{"formula": "adsorbed WCl5 on a fluorinated monoclinic ZrO2 (-111) surface carrying 18.0 F atoms per nm²", "case": "coverage 0.75 × 10¹⁴ cm⁻², molecular state", "xc": "r2SCAN+rVV10", "remark": "not checked against measurements; the surface is metastable, as it has a lower form; a bond of the surface opens", "adsorption energy (negative if bound) [eV]": -1.03}